Crystal, Symmetry, Method, Formation energy from the elements [eV per atom]
CuO3Y, "P63cm, no. 185", r²SCAN, -2.24
Ba7Sn3O2, Cmmm, r²SCAN, -1.41
In2MnS2Se2, "C2, no. 5", r²SCAN+rVV10, -0.79
orthorhombic ZnSnN2, Pna21, r²SCAN, -0.09
Sr2MnGaTe5, Cmc21, r²SCAN+rVV10, -1.08
C12Cr8La20Te7, "Fm-3m, no. 225", r²SCAN, -0.78
Y6RhO12, R-3, r²SCAN, -3.19
Cl6LiNb2, "C2/m, no. 12", r²SCAN+rVV10, -1.72
EuCu4Al8, I4/mmm, r²SCAN, -0.32
Ba2AlUO6, Fm-3m, r²SCAN+U, -3.44
MoTa2Ti6, "P-3, no. 147", r²SCAN, 0.03
BiCa8In2, "Immm, no. 71", r²SCAN, -0.42